DFT results

formula; symmetry; case; functional; result
AsNbTe4; -; sheet; PBEsol; "average nearest-neighbour interatomic distance 2.718 Å; vertical distance between the top and bottom atoms 3.678 Å; cell length a 3.569 Å; b-axis lattice constant 6.859 Å; mean first-shell distance at the Te site 2.777 Å"
PtCu5Sn6; C2/m; +3% biaxial strain in the (001) plane, other dimensions held; PBEsol; "average nearest-neighbour interatomic distance 2.630 Å; minimum first-shell coordination distance d_min of Sn 2.689 Å; maximum distance from Sn to its first-shell neighbors 2.811 Å"
HfTi3N4; C2/m; (001) plane strained biaxially by +4.5%, remaining dimensions unchanged; r2SCAN; "average nearest-neighbour interatomic distance 2.151 Å; minimum first-shell coordination distance d_min of N 2.111 Å; maximum distance from N to its first-shell neighbors 2.255 Å"
Sc3GaO6; R3; on the lattice of In3GaO6; PBE; "average nearest-neighbour interatomic distance 2.072 Å; mean Sc-site bond distance (CN = 6) 2.186 Å"
MoWO6; P4mm; (001) plane strained biaxially by -2.4%, remaining dimensions unchanged; PBE; "average nearest-neighbour interatomic distance 1.801 Å; minimum first-shell coordination distance d_min of W 1.754 Å; maximum distance from W to its first-shell neighbors 1.881 Å"
Ga3As2Sb; P3m1; (0001) plane strained biaxially by +2%, remaining dimensions unchanged; PBE; "average nearest-neighbour interatomic distance 2.541 Å; minimum first-shell coordination distance d_min of Sb 2.650 Å; maximum distance from Sb to its first-shell neighbors 2.710 Å"
Ti3Mo5CN7; Cm; +3.6% biaxial strain in the (010) plane, other dimensions held; PBE; "average nearest-neighbour interatomic distance 2.193 Å; minimum first-shell coordination distance d_min of Ti 2.158 Å; maximum distance from Ti to its first-shell neighbors 2.259 Å"
Ti3SnSe8; -; sheet, strained +2% along both in-plane axes; PBEsol; "average nearest-neighbour interatomic distance 2.574 Å; vertical distance between the top and bottom atoms 3.051 Å; minimum first-shell coordination distance d_min of Ti 2.560 Å; maximum distance from Ti to its first-shell neighbors 2.576 Å"
FeB-type TiSi; Pnma; +1.6% biaxial strain in the (010) plane, other dimensions held; PBEsol; "average nearest-neighbour interatomic distance 2.493 Å; minimum first-shell coordination distance d_min of Si 2.407 Å; maximum distance from Si to its first-shell neighbors 2.785 Å"
TaNb3P4; C2; (010) plane strained biaxially by +3%, remaining dimensions unchanged; PBEsol; "average nearest-neighbour interatomic distance 2.555 Å; minimum first-shell coordination distance d_min of Nb 2.553 Å; maximum distance from Nb to its first-shell neighbors 2.587 Å"
YSc4GaN6; Cm; lattice fixed to that of YSc4InN6; r2SCAN; "average nearest-neighbour interatomic distance 2.189 Å; mean Ga-site bond distance (CN = 6) 2.320 Å"
Pb2HfZrO6; P4/mmm; on the lattice of Pb2HfTiO6; PBEsol; "average nearest-neighbour interatomic distance 2.170 Å; mean Zr-site bond distance (CN = 6) 2.014 Å"
Cu3NbSe2S2; Cmm2; (001) plane strained biaxially by +1%, remaining dimensions unchanged; r2SCAN; "average nearest-neighbour interatomic distance 2.356 Å; minimum first-shell coordination distance d_min of Se 2.440 Å; maximum distance from Se to its first-shell neighbors 2.494 Å"
Be3InPSb2; P-6m2; lattice fixed to that of Be3InPAs2; r2SCAN; "average nearest-neighbour interatomic distance 2.262 Å; mean Sb-site bond distance (CN = 3) 2.369 Å"
coloradoite (mercury telluride); -; lattice fixed to that of CdTe; r2SCAN; "average nearest-neighbour interatomic distance 2.840 Å; mean Hg-site bond distance (CN = 4) 2.840 Å"
Cs2Pb2Br3I3; Cmmm; (010) plane strained biaxially by +1.5%, remaining dimensions unchanged; PBEsol; "average nearest-neighbour interatomic distance 3.188 Å; minimum first-shell coordination distance d_min of Br 2.984 Å; maximum distance from Br to its first-shell neighbors 3.038 Å"
Al3As2Sb; Cm; lattice fixed to that of Ga3As2Sb; PBE; "average nearest-neighbour interatomic distance 2.520 Å; mean Al-site bond distance (CN = 4) 2.561 Å"
Fe2CoPd; P4/mmm; (001) plane strained biaxially by -3.6%, remaining dimensions unchanged; PBE; "average nearest-neighbour interatomic distance 2.465 Å; minimum first-shell coordination distance d_min of Fe 2.408 Å; maximum distance from Fe to its first-shell neighbors 3.036 Å"
MgGaAlO4; Imma; -2.4% strain along [100], no Poisson relaxation; PBEsol; "average nearest-neighbour interatomic distance 1.927 Å; minimum first-shell coordination distance d_min of Al 1.916 Å; maximum distance from Al to its first-shell neighbors 1.919 Å"
Ag4CTe6O; P-62m; lattice fixed to that of Li4CTe6O; PBE; "average nearest-neighbour interatomic distance 2.387 Å; mean Ag-site bond distance (CN = 6) 2.924 Å"
Ba3HfZr2O9; P4/mmm; lattice fixed to that of Ba3HfTi2O9; r2SCAN; "average nearest-neighbour interatomic distance 2.196 Å; mean Zr-site bond distance (CN = 6) 2.033 Å"
Sr6Ru2ZnO12; C2/m; +2.25% biaxial strain in the (001) plane, other dimensions held; PBE; "average nearest-neighbour interatomic distance 2.134 Å; minimum first-shell coordination distance d_min of Zn 2.082 Å; maximum distance from Zn to its first-shell neighbors 2.154 Å"
Cu2WS2Se2; Fmm2; +1.6% strain along [010], no Poisson relaxation; PBE+D3(BJ); "average nearest-neighbour interatomic distance 2.299 Å; minimum first-shell coordination distance d_min of Se 2.374 Å; maximum distance from Se to its first-shell neighbors 2.446 Å"
WMoSe4; -; sheet, +4.5% biaxial strain in its plane; LDA; "average nearest-neighbour interatomic distance 2.537 Å; vertical distance between the top and bottom atoms 3.226 Å; minimum first-shell coordination distance d_min of W 2.535 Å; maximum distance from W to its first-shell neighbors 2.541 Å"
PdTa2S5; -; sheet, lattice fixed to that of PdTa2Se5; PBEsol; "average nearest-neighbour interatomic distance 2.424 Å; vertical distance between the top and bottom atoms 4.219 Å; mean first-shell distance at the S site 2.466 Å"
VSnSe4; P-3m1; (0001) plane strained biaxially by -3.6%, remaining dimensions unchanged; PBE+D3(BJ); "average nearest-neighbour interatomic distance 2.578 Å; minimum first-shell coordination distance d_min of Se 2.512 Å; maximum distance from Se to its first-shell neighbors 2.644 Å"
zinc blende ZnO; -; shear strain of +5.4% between the [001] and [110] directions; PBEsol; "average nearest-neighbour interatomic distance 1.970 Å; minimum first-shell coordination distance d_min of Zn 1.970 Å; maximum distance from Zn to its first-shell neighbors 1.974 Å"
GaAl3As4; Pm; shear strain of +1.5% between the [001] and [100] directions; PBE; "average nearest-neighbour interatomic distance 2.478 Å; minimum first-shell coordination distance d_min of As 2.475 Å; maximum distance from As to its first-shell neighbors 2.498 Å"
RbO; P-62m; on the lattice of KO; PBEsol; "average nearest-neighbour interatomic distance 2.087 Å; mean Rb-site bond distance (CN = 6) 2.715 Å"
indium fluoride (InF3); Pm-3m; lattice fixed to that of ScF3; PBEsol; "average nearest-neighbour interatomic distance 2.009 Å; mean In-site bond distance (CN = 6) 2.009 Å"
BaMgPCl; P4/nmm; lattice fixed to that of BaMgAsCl; PBEsol; "average nearest-neighbour interatomic distance 2.682 Å; mean P-site bond distance (CN = 4) 2.714 Å"
InAlSb2; R3m; shear strain of +4.5% between the [11-20] and [0001] directions; PBE; "average nearest-neighbour interatomic distance 2.733 Å; minimum first-shell coordination distance d_min of Al 2.693 Å; maximum distance from Al to its first-shell neighbors 2.765 Å"